An O atom (bonded to 1 In and 3 Zn; 3.10 Å from the defect) at an O vacancy holding one H (charge -1; as H on metal; the missing O was bonded to 1 Ga and 2 Zn; nearest metals Zn at 1.6 Å, Ga at 1.7 Å, Zn at 2.1 Å, Zn at 2.8 Å and Zn at 3.7 Å) in low-density a-InGaZnO4 (ρ = 5.24 g/cm³) was studied in r2SCAN (remark: not checked against measurements; a learned potential made the glass; it may ionize in a larger cell; metals trap two of the electrons, and in HSE06 such forms are almost never as stable as charge +1; without the cell's charged background, about 0.2 eV higher per unit of positive charge; with the core hole its sign may differ), where its initial-state O 1s core-level shift (CLS) from the mean O binding energy in the defect-free film equals -0.24 eV and its O 1s BE shift (initial state only, same atom, defective minus pristine) equals -0.16 eV.